Compound; Symmetry; System; Method; Computed band gap [eV]; observed
intermetallic Hf2Ti2In; No. 71; -; HSE06 hybrid DFT; 0.00; -
CuAgZnSiSe4; No. 82; -; HISS+SOC; 1.89; -
BeZn5S4Se2; No. 156; -; GGA-PBEsol; 1.76; -
CdMgSSe; No. 115; -; GW (G0W0@r2SCAN); 3.12; -
InSe; Cm; -; r2SCAN+D3(BJ); 0.83; InSe (phase not stated): band gap 1.3 eV (298 K, direct, bulk)
Zr2WGe2Si4; No. 21; in the Ta2WGe2Si4 lattice; BLYP; 0.00; -
intermetallic YPt2Cu; No. 123; -; HSE06 hybrid DFT; 0.00; -
Ba2GaSi; Amm2; -; LAK; 0.00; -
Ba2HfSe4; I4/mmm; +1.5% biaxial strain in the (001) plane; HSE06 hybrid DFT; 1.15; -
Zr3TaC2N2; R-3m; -; HSE06 hybrid DFT; 0.00; -
BaSrPdSi; R3m; -; HSE06 hybrid DFT; 0.00; -
CuAlSi2O6; No. 155; -; OFR2; 0.98; -